At the RPBE ΔSCF on r2SCAN+rVV10 geometries level, a surface Ti atom (bonded to 8 Si, and to F of the adsorbate; 2.1 Å below the adsorbate-free surface's top heavy atom) beside intact adsorbed MoF6 on clean (001) face of TiSi₂ in the C54 structure (coverage 0.64 per nm²) (remark: its lab check passed, but had no case like this; the thin slab distorts; the surface is metastable, as it has a lower form; partly dissociated, with a bond stretched by over 18%; at best metastable, as a reacted form is lower; a bond of the surface opens) shows a Ti 2p3/2 binding energy shift relative to the substrate peak of 0.56 eV.